DFT results

KMoPO5Cl (P4/nmm), (100) surface, 12.9 Å film; rMS-RPBEl; E_vac − E_CBM 4.03 eV
TaSi4C5 (P3m1), Sb substituting for Ta, 1 in 4; SCAN (remark: doubtful: it includes the strain energy of another functional's geometry); substitution energy 3.33 eV
HgAs₂(101̄1) slab (P3̄m1), thickness t = 13.9 Å; LDA (remark: doubtful: it includes the strain energy of another functional's geometry); surface energy σ 0.69 J m-2
Zr₃O(101̄0) slab (R3̄c), thickness t = 6.5 Å; r²SCAN; work function φ 3.03 eV
InAs (P42/mnm), (001) surface, 8.6 Å film; PBEsol+D3(BJ); IP 5.01 eV; vs experiment: InAs (F-43m): ionisation energy 5.42 eV
MgBeC₂N₄ (C222); PET-OMat-S (machine-learned potential); atomic volume 11.8 A^3/atom
ordered In₀.₂₅Ga₀.₇₅Se (Pmm2), P_{Se} defect (site 2 of 4), 1-in-16 replacement; HSE06+D3(BJ) (remark: doubtful: it includes the strain energy of another functional's geometry); substitution energy 1.99 eV
TiFe₃Al₂ (P4/mmm); PET-OMat-S (machine-learned potential); bulk modulus 160 GPa
Ge₂Sb₄SeTe₇ (Pm), Sb_{Ge}⁰ defect (site 1 of 2), 28-site supercell, all Δμ = 0 relative to the elemental phases; r²SCAN (remark: doubtful: it includes the strain energy of another functional's geometry); formation enthalpy 0.38 eV
La₂PdCu₃Al₄ (P4̄m2); r²SCAN; N(E) within ~0.4 eV of EF 0.616 states/eV per atom
Sc₅Ge₂Te₂ (Cmce), Sc_{Ge}⁰ defect, 36-site supercell, all Δμ = 0 relative to the elemental phases; HSE (remark: doubtful: it includes the strain energy of another functional's geometry); formation enthalpy 3.80 eV
IrCu₈ (I4/mmm); PET-OMAD-S (machine-learned potential); Voigt–Reuss–Hill shear modulus 53.19 GPa; VRH Young's modulus 144.4 GPa; single-crystal elastic constant C11 275.4 GPa; single-crystal elastic constant C12 89.97 GPa; single-crystal elastic constant C13 148.2 GPa; single-crystal elastic constant C33 201.4 GPa
gold (Au) (C2/m), Pt_{Au} defect (site 2 of 2), 1-in-27 replacement; HSE (remark: doubtful: it includes the strain energy of another functional's geometry); substitution energy 0.01 eV
3R-tungsten disulfide, free-standing 2D crystal, 1-layer-thick film; HSE06+D3(BJ) (remark: doubtful: it includes the strain energy of another functional's geometry); formation enthalpy -0.84 eV/atom
alpha-diniobium carbide (Pnma); r²SCAN; atomic volume 14.1 A^3/atom
Cd₂Zn₂Hg₂S₃Se₃ (Cm); GGA-PBEsol; formation enthalpy -0.48 eV/atom
RuIr2Co (P4/mmm); r²SCAN; N(E) within ~0.2 eV of EF 0.889 states/eV per atom; Fermi velocity averaged over the Fermi surface 4.821 10⁵ m/s; spin polarization near EF -24.48 %; maximum local spin moment 1.973 μ_B
copper germanate (CuGeO₃), v_{O}⁰ defect (site 2 of 3) in a sheet, 30-site supercell, all Δμ = 0 relative to the elemental phases; r2SCAN+rVV10 (remark: not the ground state; doubtful: it includes the strain energy of another functional's geometry); formation enthalpy 3.62 eV
Mg6ZrO8 (Fm-3m), S substituting for O (5-fold site), 1 in 32; MACE-MPA-0+D3(BJ) (machine-learned potential); substitution energy 3.94 eV
LiPoO2Br (P21/m), (010) surface, 8.2 Å film; GGA-PBEsol; surface energy σ 0.41 J m-2
ordered MoSi₀.₅Ge₁.₅ (Cm); MACE-MPA-0 (machine-learned potential); atomic volume 15.1 A^3/atom
TaPt₈ (I4/mmm); GGA-PBEsol; formation enthalpy -0.43 eV/atom
NbSe₂I₂, v_{Se}⁰ defect (site 1 of 2) in a sheet, supercell of 30 atoms; HSE12; theoretical width of the largest electronic gap close to EF 2.419 eV; theoretical E_gap (HOMO-LUMO) 2.419 eV
2H-silver, Fe_{Ag} defect, 1-in-36 replacement; GGA-PBEsol (remark: doubtful); net spin magnetisation per cell 3.394 μ_B
Ba4PdCuZn2 (P-6m2), (11-20) surface, 4.5 Å film; r²SCAN; surface energy σ 0.47 J m-2
B2 cobalt aluminide; r²SCAN; N(E) within ~0.4 eV of EF 0.459 states/eV per atom
BaGaAl(112̄0) slab (P6̄m2), thickness t = 13.3 Å; r²SCAN; surface energy σ 0.89 J m-2
BaMgCu (P6̄2m); PET-OMAD-S (machine-learned potential); single-crystal elastic constant C44 18.81 GPa; highest Γ-point phonon frequency of the simulation cell 209.3 1/cm; Poisson's ratio (Voigt–Reuss–Hill average) 0.377
TiCoSi (P2₁/m); GGA-PBEsol; atomic volume 12.6 A^3/atom
YZr₅Zn₆(001) slab (Immm), thickness t = 7.1 Å; HSE; N(E) within ~0.2 eV of EF 0.693 states/eV per atom
HfCu2 (P6/mmm), (10-11) surface, 20.1 Å film; optB86b-vdW; N(E) within ~0.2 eV of EF 0.586 states/eV per atom
PtPd₄Cu₃ (Pmma), v_{Pt}⁰ defect, supercell of 32 atoms; optB88-vdW; N(E) within ~0.4 eV of EF 0.958 states/eV per atom